Q: What does rev-vdW-DF2 give for CH3CH(CH3)O adsorbed on Si/Ti-terminated Ti5Si3(0001) (slab cell with a surface area of 1.44 nm²) (remark: the program warned about an electronic state)?
A: The mean Bader charge per adsorbate (4.2 per nm²) is -0.65 e, the work function (4.9 per nm²) is 3.02 eV, the mean Bader charge per adsorbate (4.9 per nm²) is -0.63 e, the work function (5.6 per nm²) is 3.11 eV and the mean Bader charge per adsorbate (5.6 per nm²) is -0.62 e.